r²SCAN predicts that an N vacancy with added 2 H near the interface of Si3N4 on the polar faces of GaN (5.1 Å into the amorphous Si3N4 from interface 1, the Ga face, (0001), of GaN against Si3N4) (remark: one site in one model; includes a wider rearrangement of the stack; its rebonding leaves an atom further out short of a bond; the passivant doesn't stay bonded at the defect; not checked against measurements) has a binding energy (positive if bound) relative to 2 separate atoms of interstitial H 1.8 Å into the amorphous Si3N4 (Fermi level at the VBM of GaN) of -3.66 eV.